First-principles data

According to hybrid DFT (HSE06), MnFePtNi5 (Amm2) has an average volume per atom of 12.1 Å^3/atom. According to r²SCAN+D4, BaAuAlH6 (F-43m) has an average volume per atom of 12.7 Å^3/atom.